At the r2SCAN level, Cs3RbIr2Cl2Br10 (space group Pmm2) shows an average volume per atom of 33.3 Å3/atom. At the r2SCAN+D3(BJ) level, W2MoSe3STe2 (space group Cm) shows an average volume per atom of 21.7 Å3/atom.